Computed values

With DFT (r2SCAN), we obtain for Ti2NbFe3 in P4/mmm a ⟨ε2^inter⟩ (800–2500 nm) of 30.
Calculations on La2Pt4SnSb3 in P-4m2 with DFT (r2SCAN) yield a ⟨ε2^inter⟩ (800–2500 nm) of 23.